LiOH·H2O in No. 38
functional: r²SCAN
total magnetic moment per atom: 0.00 μB/atom

NaSbS2 in No. 43
functional: HSE06+D3
total magnetic moment per atom: 0.00 μB/atom

LaLuAl2O6 in No. 146
functional: r²SCAN
total magnetic moment per atom: 0.00 μB/atom

NiBe in No. 221
functional: r2SCAN+rVV10
total magnetic moment per atom: 0.00 μB/atom